Simulation summary

Q: What does r²SCAN+rVV10 give for a single Nb adatom on Cu(100) (remark: this method missed its lab check on barriers)?
A: The surface migration energy by the hopping mechanism, easiest direction is 0.512 eV and the barrier for replacement of a surface-layer atom by the adatom (exchange process) is 0.780 eV.